Simulation summary

Formula, System, Theory, Remark, Result
"amorphous MoO3 with 4.1 OH per nm² (a model of molybdenum's native oxide), carrying the product of Ru(dmbd)(CO)3 → Ru(dmbd)(CO)2* + CO", "reaction Ru(dmbd)(CO)2* + H2 → RuH(dmbd)(CO)2* + H* (with that H on an atom that held the fragment), 1.46 nm² cell", optB88-vdW//r2SCAN+rVV10, not checked against measurements; a structure isn't fully relaxed; its electronic state is in doubt; one patch of a glass that a learned potential made; the precursor's own reaction is doubtful; the reference surface relaxed to a lower form, "final-state energy with products adsorbed, relative to reactants at infinite separation -0.63 eV"
amorphous WO3 with 4.1 OH per nm² (a model of tungsten's native oxide), "reaction Mo(PhEt)2 → C16H19Mo* + H* (by C-H scission; Mo(PhEt)2 = bis(ethylbenzene)molybdenum), 1.46 nm² cell", r2SCAN+rVV10, this method missed its lab check on barriers; a lower path may exist; one patch of a glass that a learned potential made, transition-state energy relative to the separated reactants 1.91 eV
Mo(110) (clean surface), "reaction HfCp2Me2 → HfC6H8* + C5H5* + CH3* (in which further bonds part too; HfCp2Me2 = bis(cyclopentadienyl)dimethylhafnium), 1.12 nm² cell", r2SCAN+rVV10, other bonds change too; the saddle covers only part of the step, atoms-in-molecules (AIM) charge of the reacting Hf atom at the transition state 1.77 e
Cu(111) (clean surface), "reaction CoCp(CO)2 → Co(C5H5)(CO)* + CO* (CoCp(CO)2 = dicarbonyl(cyclopentadienyl)cobalt) at a full inhibitor layer of acetylacetone (enol) (bound by Hacac → C5H7O2* + ½ H2; 2.7 per nm²), 1.48 nm² cell, gas at 10 Pa", transition-state theory on optB88-vdW//r2SCAN+rVV10, "not checked against measurements; a higher saddle may lie on the way; the inhibitors move aside, over an unknown barrier; the product can fall back, so it assumes a further step that takes 1 s; with estimated vibrations", "log10(r_net / s⁻¹) per site at 150 °C, competing reactions neglected -7.8; log10(r_net / s⁻¹) per site at 250 °C, competing reactions neglected -8.9; log10(r_net / s⁻¹) per site at 350 °C, competing reactions neglected -9.6"
"OH-covered m-HfO₂(1̄11) (terminal hydroxyls: 2.3 nm⁻², bridging hydroxyls: 2.3 nm⁻²)", "Mo(CO)6 adsorbed, 1.31 nm² cell", ωB97M-V//r2SCAN+rVV10, not checked against measurements, molecular adsorption energy (negative if bound) -0.95 eV
amorphous TiO₂ (4.1 OH/nm²) after O-H* + RuCp2 → O-Ru(C₅H₅)* + CpH, "reaction Ru(C5H5)* + H2 → RuH(C5H5)* + H* (with that H on an atom that held the fragment), 1.46 nm² cell", rev-vdW-DF2//r2SCAN+rVV10, not checked against measurements; a lower path may exist; includes a rearrangement of the surface; one patch of a glass that a learned potential made, activation energy from the adsorbed state 1.01 eV
amorphous Si3N4 with 4.3 NH2 and 4.3 NH per nm², "reaction C4H7O2* + H2O → nPrCOOH + OH* at a full inhibitor layer of butanoic acid (bound by nPrCOOH + NH2* → C4H7O2* + NH3; 4.3 per nm²), 1.16 nm² cell, gas at 10 Pa", transition-state theory on optB88-vdW//r2SCAN+rVV10, r2SCAN+rVV10 missed its lab check on layers' densities and losses; a higher saddle may lie on the way; a lower path may exist; an unconfirmed saddle; its edge-sharing tetrahedra may be unusually reactive; one patch of a glass that a learned potential made; the loss may only thin the layer; the slab has a lower form; with estimated vibrations, "log10(r_net / s⁻¹) per site at 150 °C, competing reactions neglected -1.6; log10(r_net / s⁻¹) per site at 250 °C, competing reactions neglected -0.7; log10(r_net / s⁻¹) per site at 350 °C, competing reactions neglected 0.0; log10(r_net / s⁻¹) per site at 450 °C, competing reactions neglected 0.5"
Ru(0001) (clean surface), "H2 adsorbed on a full inhibitor layer of methanethiol (bound by MeSH → CH3S* + ½ H2; 6.3 per nm²), 1.57 nm² cell, gas at 10 Pa", transition-state theory on r2SCAN+rVV10, this method missed its lab check on layers' densities and losses, "log10 θ_mol,eq (fractional, non-reactive) at 250 °C -8.5"
"W(110)-(2×1)-O (0.5 ML, threefold hollow sites)", "reaction MoO2Cl2 → MoOCl2* + O*, 1.13 nm² cell, gas at 10 Pa", transition-state theory on rev-vdW-DF2//r2SCAN+rVV10, "this method missed its lab check on sticking probabilities; a bond of the adsorbed molecule is much longer than in the gas; a higher saddle may lie on the way; a structure isn't fully relaxed; the path was followed in a higher electronic state; the product can fall back, so it assumes a further step that takes 1 s; with estimated vibrations", "log10(r_net / s⁻¹) per site at 150 °C, competing reactions neglected 1.9; log10(r_net / s⁻¹) per site at 250 °C, competing reactions neglected 1.6; log10(r_net / s⁻¹) per site at 350 °C, competing reactions neglected 1.5; log10(r_net / s⁻¹) per site at 450 °C, competing reactions neglected 0.5"
amorphous Al2O3 with 7.2 OH per nm², "trimethylindium adsorbed on a full inhibitor layer of aniline (bound by aniline + OH* → C6H6N* + H2O; 4.5 per nm²), 1.11 nm² cell", transition-state theory on optB88-vdW//r2SCAN+rVV10, not checked against measurements; one patch of a glass that a learned potential made; the slab has a lower form; with estimated vibrations, "Ea(molecular desorption, 250 °C) in the Arrhenius rate law 0.44 eV; log10 of the rate constant for non-dissociative desorption in s⁻¹ at 150 °C 11.0; log10 of the rate constant for non-dissociative desorption in s⁻¹ at 250 °C 12.1; log10 of the rate constant for non-dissociative desorption in s⁻¹ at 350 °C 12.7"
H/Ge(100)-(2×1) at one H per dimer atom, "reaction Ru(EtCp)2 → Ru(EtCp)* + EtCp* (with further changes of bonds; Ru(EtCp)2 = bis(ethylcyclopentadienyl)ruthenium), 1.28 nm² cell, gas at 10 Pa", transition-state theory on optB88-vdW//r2SCAN+rVV10, r2SCAN+rVV10 missed its lab check on sticking probabilities; a lower path may exist; other bonds change too; with estimated vibrations, "log10(r_net / s⁻¹) per site at 150 °C, competing reactions neglected -25.4; log10(r_net / s⁻¹) per site at 250 °C, competing reactions neglected -20.5; log10(r_net / s⁻¹) per site at 350 °C, competing reactions neglected -17.2; log10(r_net / s⁻¹) per site at 450 °C, competing reactions neglected -14.7"
amorphous SiO₂ with 4.1 OH/nm², "Mo(CO)6 adsorbed on a full inhibitor layer of octylphosphonic acid (bound by OctPO3H2 + OH* → PC8H18O3* + H2O; 4.1 per nm²), less one molecule per cell,, 1.45 nm² cell", transition-state theory on optB88-vdW//r2SCAN+rVV10, not checked against measurements; one patch of a glass that a learned potential made; the reference layer relaxed to a lower form; the slab has a lower form; with estimated vibrations, "Ea(molecular desorption, 250 °C) in the Arrhenius rate law 0.59 eV; log10 of the rate constant for non-dissociative desorption in s⁻¹ at 150 °C 9.4; log10 of the rate constant for non-dissociative desorption in s⁻¹ at 250 °C 10.7; log10 of the rate constant for non-dissociative desorption in s⁻¹ at 350 °C 11.6"
"Si0.5Ge0.5(100)-(2×1), with one H on each dimer atom", "(cyclopentadienyl)tris(dimethylamido)hafnium adsorbed, 1.22 nm² cell", transition-state theory on r2SCAN+rVV10, not checked against measurements; one random arrangement of the alloy, log10 of the rate constant for non-dissociative desorption in s⁻¹ at 150 °C 12.1
"TiN(111), with a full layer of O in the places of the next N, and H on one O in three, carrying the product of O-H* + Ru(EtCp)2 → O-Ru(EtCp)* + EtCpH", "reaction Ru(EtCp)* + H2 → RuH(EtCp)* + H* (with that H on an atom that held the fragment), 0.93 nm² cell, gas at 10 Pa", transition-state theory on r2SCAN+rVV10, not checked against measurements; the precursor's own reaction is doubtful; the reference surface relaxed to a lower form, "Arrhenius Ea of the reaction from the adsorbed state at 250 °C 0.56 eV; lg(A/s⁻¹) for the forward reaction of the adsorbed reactant, T = 250 °C 11.1; lg(k/s⁻¹) for the reaction starting from the adsorbed state, 250 °C 5.7; log10 of the site-normalized forward reaction rate in s⁻¹ at 250 °C, treating the reaction as irreversible -1.6"
"NH₂/OH/NH-terminated amorphous Si₂N₂O (1.7, 3.4 and 3.4 groups/nm², respectively)", "reaction O-H* + Ru(dmbd)(CO)3 → O-Ru(CO)3(dmbd·H)* (Ru(dmbd)(CO)3 = tricarbonyl(2,3-dimethylbutadiene)ruthenium), 1.18 nm² cell, gas at 10 Pa", transition-state theory on rev-vdW-DF2//r2SCAN+rVV10, "this method missed its lab check on sticking probabilities; its edge-sharing tetrahedra may be unusually reactive; one patch of a glass that a learned potential made; the product can fall back, so it assumes a further step that takes 1 s; the slab has a lower form; with estimated vibrations", "log10(r_net / s⁻¹) per site at 150 °C, competing reactions neglected -19.0; log10(r_net / s⁻¹) per site at 250 °C, competing reactions neglected -15.7; log10(r_net / s⁻¹) per site at 350 °C, competing reactions neglected -13.7; log10(r_net / s⁻¹) per site at 450 °C, competing reactions neglected -13.5"
"native oxide of Co metal (wurtzite CoO(0001) model, 5.7 bridging OH groups per nm²)", "reaction Ru(tmm)(CO)3 → Ru(tmm)(CO)2* + CO (Ru(tmm)(CO)3 = tricarbonyl(trimethylenemethane)ruthenium) at a full inhibitor layer of aniline (bound by aniline + OH* → C6H6N* + H2O; 3.6 per nm²), 1.40 nm² cell", r2SCAN+rVV10, not checked against measurements, "final-state energy with products adsorbed, relative to reactants at infinite separation 1.80 eV; reaction energy between isolated reactants and isolated products 1.78 eV"
"Si(100)-(2×1), with one OH and one H on each dimer, and every OH on the same side of the row", "tetrakis(dimethylamido)hafnium adsorbed on a full inhibitor layer of (dimethylamino)trimethylsilane (bound by SiMe3(NMe2) + H* → SiC3H9* + C2H7N; 3.4 per nm²), less one molecule per cell,, 1.18 nm² cell, gas at 10 Pa", transition-state theory on optB88-vdW//r2SCAN+rVV10, not checked against measurements; with estimated vibrations, "log10 θ_mol,eq (fractional, non-reactive) at 250 °C -5.1"
"AlN(0001), with NH2 on three in four of the top Al atoms and NH3 on the rest, carrying the product of N-H* + Ru(acac)2(CO)2 → N-Ru(acac)(CO)2* + Hacac", "reaction Ru(acac)(CO)2* + H2 → RuH(CO)2* + Hacac, 1.00 nm² cell, gas at 10 Pa", transition-state theory on ωB97M-V//r2SCAN+rVV10, not checked against measurements; the polar slab has an unscreened field; the precursor's own reaction is doubtful, Arrhenius activation energy for product desorption into the gas phase at 250 °C 0.75 eV; log10 of the first-order rate constant for desorption of the gaseous product in s⁻¹ at 250 °C 9.6
Pt(111) (clean surface), "reaction Ru(acac)2(CO)2 → C12H13O6Ru* + H* (by C-H scission; Ru(acac)2(CO)2 = bis(acetylacetonato)dicarbonylruthenium), 1.67 nm² cell, gas at 10 Pa", transition-state theory on optB88-vdW//r2SCAN+rVV10, r2SCAN+rVV10 missed its lab check on sticking probabilities; assumes that the H is carried off; its electronic state is in doubt; the adsorbed molecule has a nearly broken bond, "log10(r_net / s⁻¹) per site at 150 °C, competing reactions neglected 2.7; log10(r_net / s⁻¹) per site at 250 °C, competing reactions neglected 4.0; log10(r_net / s⁻¹) per site at 350 °C, competing reactions neglected 4.0; log10(r_net / s⁻¹) per site at 450 °C, competing reactions neglected 4.0"
Ta(110) (clean surface), "MoCl5 adsorbed on a full inhibitor layer of aniline (bound by aniline → C6H6N* + ½ H2; 2.4 per nm²), less one molecule per cell,, 1.23 nm² cell, gas at 10 Pa", transition-state theory on rev-vdW-DF2//r2SCAN+rVV10, not checked against measurements; with estimated vibrations, "log10 θ_mol,eq (fractional, non-reactive) at 400 °C 0.0"
rutile SnO₂(110) terminated by 4.7 terminal and 4.7 bridging OH groups per nm², "bis(cyclopentadienyl)ruthenium adsorbed, 1.29 nm² cell", HSE06-D3(BJ)//r2SCAN+rVV10, not checked against measurements; an electron probably moves on adsorption; sensitive to the slab's thickness, molecular adsorption energy (negative if bound) -0.72 eV